First-principles data

ordered Hf$_{0.5}$Zr$_{0.5}$S$_2$ (P-4m2) by DFT-PBEsol → lattice constant a 4.349 Å, lattice constant c 6.298 Å, density 5.546 g/cm³, mean distance to the nearest neighbour 2.526 Å